Crystal; System; Theory; Remark; Result
reaction [NbOCl(OH)₂(H₂O)₂](aq) ⇌ [NbOCl(OH)₃(H₂O)]⁻(aq) + H⁺(aq); -; ωB97M-V/SMD//B3LYP-D4 with no outer waters and a literature proton hydration energy; "this method missed its lab check; the method's mean absolute error on like measurements is 4.1 log units"; "pK_a at 25 °C 2.8; standard reaction Gibbs energy at 25 °C 15.8 kJ mol⁻¹"
gaseous GaI3⁻; doublet, anion of: gallium triiodide; ωB97X-D3(BJ); -; "central atom–ligand distance d(Ga–I) 2.596 Å; smallest I–Ga–I valence angle 108 °; widest I–Ga–I angle 109 °"